Computed values

Compound & Space group & Method & CBM effective mass [m_0] \\
\hline
RbAuBr2 & R-3m & r²SCAN+rVV10 & 0.61 \\
hafnium tin bromide (HfSnBr$_6$) & No. 163 & r²SCAN+rVV10 & 8.80 \\
Ag$_2$CdSnSe$_3$S & No. 8 & r²SCAN+rVV10 & 0.08 \\
lithium molybdenum oxide (LiMo$_2$O$_4$) & No. 15 & r²SCAN+U & 15.00 \\
SrZrGeO$_5$ & No. 15 & r2SCAN & 0.57 \\
rubidium copper scandium bromide (RbCuScBr$_6$) & No. 1 & r²SCAN+rVV10 & 29.00 \\
ZnGa2TeS3 & P1 & r2SCAN & 0.24 \\
2H-lanthanum(II) bromide & - & r²SCAN+rVV10 & 3.20 \\
Cd$_4$GeSe$_6$ & No. 9 & r²SCAN+rVV10 & 0.18 \\
C$_{14}$H$_{20}$N$_2$S$_2$ & No. 2 & r²SCAN+rVV10 & 4.30 \\
rubidium magnesium zinc sulfide (Rb$_2$MgZn$_2$S$_4$) & No. 12 & r2SCAN & 0.29 \\
barium copper fluoride (BaCuF$_4$) & No. 36 & r2SCAN & 7.30 \\